| Crystal | Space group | System | Method | Remark | Result |
|---|---|---|---|---|---|
| ordered Mg0.2Hg0.6Zn0.2Te | R3m | (11-20) surface plane, 9.1 Å film | r²SCAN | - | calculated smallest direct gap 1.399 eV |
| V11Ru | C2/m | Mn-on-vanadium substitution (Mn_V) (site 1 of 5), 1 in 22 | PBEsol | - | unit-cell edge length a 7.210 angstrom; cell parameter along the b axis 12.49 angstrom; c 4.170 angstrom; avg. dopant–NN distance (8 neighbors) 2.514 angstrom; ΔV/V (per-atom volumes) -1.050 % |
| ordered In0.2Al0.8As0.2P0.8 | Imm2 | - | r2SCANh | - | calculated E_gap 1.86 eV |
| SbNO | Cc | - | DD-RSH-CAM | - | calculated E_gap 3.70 eV |
| ZrMn6GaSn5 | P-6m2 | neutral Sn self-interstitial (Sn_i), 39-atom cell | PBEsol | - | density of states within about 0.4 eV of the Fermi energy 0.571 states/eV per atom; degree of spin polarisation around EF -2.54 %; maximum local spin moment 2.429 μB |
| LaCu2 | - | slab model of the (110) surface, about 13 Å thick | r²SCAN | - | WF 3.13 eV |
| ordered Au2Si0.5Ge0.5O3 | P1 | - | HSE06 | - | optical transition energy (median) 7.414 eV |
| Sc2CoAl3 | P63/mmc | neutral Co-on-Sc antisite, 36-atom cell | PBEsol | - | density of states within about 0.4 eV of the Fermi energy 0.731 states/eV per atom; degree of spin polarisation around EF -0.99 %; maximum local spin moment 1.091 μB |
| ordered Mg0.2Cd0.4Hg0.4Se | I-4m2 | (1 0 0) surface plane, 8.6 Å film | HSE06 | - | E_vac − E_VBM 6.09 eV |
| LaCu2P2 | I4/mmm | (1 0 0) surface plane, 7.7 Å film | r2SCAN+SOC | - | density of states within about 0.2 eV of the Fermi energy 0.313 states/eV per atom |
| LaIr2SnSb | P4/nmm | - | PBEsol | - | density of states within about 0.2 eV of the Fermi energy 0.604 states/eV per atom; Hill shear modulus 44.05 GPa; Hill-averaged Young's modulus 120.0 GPa; elastic tensor component C11 190.7 GPa; elastic tensor component C12 99.39 GPa; elastic tensor component C13 129.8 GPa |
| D03 Fe3Ga | Fm-3m | Cu substituting for Fe (next to 8 Fe), 1 in 24 | PBEsol | - | density of states within about 0.4 eV of the Fermi energy 0.933 states/eV per atom; degree of spin polarisation around EF -30.06 %; maximum local spin moment 2.430 μB |
| ordered Cd0.125Hg0.375Zn0.5S | P3m1 | neutral Hg-site vacancy (VHg) (site 1 of 3), 48-atom cell | r²SCAN | doubtful | net μ_spin per cell 0.206 μB; maximum local spin moment 0.034 μB |
| FrLuS2 | R-3m | (11-20) surface plane, 6.0 Å film | HSE06 | - | electron affinity (EA) 1.77 eV |
| HgI2 | - | sheet | HISS | - | calculated widest band gap in the vicinity of the Fermi level 3.251 eV; calculated HOMO-LUMO gap 3.251 eV |
| MoMnFeAl | F-43m | (1 1 0) surface plane, 4.1 Å film | PBEsol+SOC | - | density of states within about 0.2 eV of the Fermi energy 1.170 states/eV per atom; maximum local spin moment 2.334 μB; largest absolute orbital contribution to an atom's magnetic moment 0.037 μB |
| Ba7ZrCa4Au4 | Cm | middle pair | PBEsol | - | density of states within about 0.4 eV of the Fermi energy 1.049 states/eV per atom |
| CsNa2TaS4 | I-42m | (1 0 0) surface plane, 14.4 Å film | HSE06 | - | average nearest-neighbor distance 2.547 angstrom; slab thickness between the outermost nuclei 13.68 angstrom; closest atom–atom distance 2.241 angstrom |
| Pd2AgGa | - | slab model of the (110) surface, about 8 Å thick, with Li for the outermost Ag | PBEsol | doubtful | density of states within about 0.2 eV of the Fermi energy 0.332 states/eV per atom |
| CoPdZn6 | P4/mmm | neutral Co vacancy, 32-atom cell | TASK | - | density of states within about 0.4 eV of the Fermi energy 0.388 states/eV per atom |
| WSTe | R3m | - | MGGAC | - | conduction-band effective mass 0.66 mₑ |
| Ta4Mo | - | (100) film, about 11 Å thick ({210} on the underlying cubic axes) | vdW-DF2 | - | density of states within about 0.2 eV of the Fermi energy 1.050 states/eV per atom |
| YIr2P2 | - | slab model of the (100) surface, about 8 Å thick (on the ordered crystal's own axes), with Rh for the outermost Ir | PBEsol | - | WF 4.24 eV |
| LaAu2GaSi | P4/nmm | (1 0 0) surface plane, 10.8 Å film | PBEsol | - | WF 4.11 eV |